Calculated properties

Within DFT-r2SCAN, interstitial Co in Nb4O5 in P42/nmc is found to have a ΔV_rel(Co_i) of 7.3 Å³ and a net spin moment change of the simulation cell after inserting one cobalt atom of 2 μ_B. Within DFT-r2SCAN, interstitial cobalt (Co_i) in ordered NiGe0.5Si0.5 in P2_1/m, No. 11 (remark: with one Ni atom pushed out of its site) is found to have a ΔV_rel(Co_i) of 12.0 Å³. Interstitial cobalt (Co_i) in AlTaO4 in C2/m, No. 12 was studied in DFT-r2SCAN, where its ΔV_rel(Co_i) equals 5.9 Å³ and its net spin moment change of the simulation cell after inserting one cobalt atom equals 1 μ_B. Within r2SCAN+rVV10, interstitial Co in AgIn3P2Te2 in P-4m2 (remark: with one In atom pushed out of its site) is found to have a ΔV_rel(Co_i) of 0.7 Å³. Within r2SCAN+U, interstitial cobalt (Co_i) in Ba2FeUO6 in Fm-3m, No. 225 is found to have a ΔV_rel(Co_i) of 32.6 Å³ and a net spin moment change of the simulation cell after inserting one cobalt atom of 1 μ_B. Interstitial cobalt (Co_i) in Ca2SnO4 in Pbam, No. 55 was studied in DFT-r2SCAN, where its ΔV_rel(Co_i) equals 14.2 Å³ and its net spin moment change of the simulation cell after inserting one cobalt atom equals 1 μ_B. Within DFT-r2SCAN, interstitial cobalt (Co_i) in Co3Pt5 in Cmmm, No. 65 is found to have a ΔV_rel(Co_i) of 12.3 Å³ and a net spin moment change of the simulation cell after inserting one cobalt atom of 3.54 μ_B. Interstitial cobalt (Co_i) in Nb2RuB2 in P4/mnc, No. 128 was studied in DFT-r2SCAN, where its ΔV_rel(Co_i) equals 17.1 Å³ and its net spin moment change of the simulation cell after inserting one cobalt atom equals 0.00 μ_B. Within r2SCAN+rVV10, interstitial Co in HgCd3Te4 in I-42m is found to have a ΔV_rel(Co_i) of 20.8 Å³ and a net spin moment change of the simulation cell after inserting one cobalt atom of 1.95 μ_B. Interstitial Co in Hg2Cd2ZnTe5 in I-4m2 was studied in r2SCAN+rVV10, where its ΔV_rel(Co_i) equals 10.2 Å³ and its net spin moment change of the simulation cell after inserting one cobalt atom equals 1.12 μ_B. Within DFT-r2SCAN, interstitial cobalt (Co_i) in Cr5N6 in P6_3/mcm, No. 193 is found to have a ΔV_rel(Co_i) of 7.8 Å³ and a net spin moment change of the simulation cell after inserting one cobalt atom of 3 μ_B. Within DFT-r2SCAN, interstitial cobalt (Co_i) in Hf3Al3C5 in P6_3/mmc, No. 194 is found to have a ΔV_rel(Co_i) of 7.3 Å³.